Calculated properties

RS-DDH gives TiSi4C5 [No. 156] a theoretical smallest valence-to-conduction band gap at the same k-point of 2.230 eV.
PBEsol predicts that La7In [No. 225] (uniaxial strain ∥ [110]: +3%) has a mean density of states in a window of roughly ±0.2 eV centred on E_F of 1.284 states/eV per atom, an E_strain of 3.894 meV per atom and a uniaxial stress (tension positive) of 1.326 GPa.